Calculated properties

| compound | symmetry | method | second-order elastic constant C44 [GPa] | Poisson's ratio (Hill) | speed of sound (longitudinal, polycrystalline) [km/s] | speed of sound (shear waves, polycrystal) [km/s] | Debye temperature from elastic constants [K] |
|---|---|---|---|---|---|---|---|
| Ga2CO | P3m1 | SevenNet-l3i5 (machine-learned potential) | 50.98 | 0.323 | 6.148 | 3.141 | 447.6 |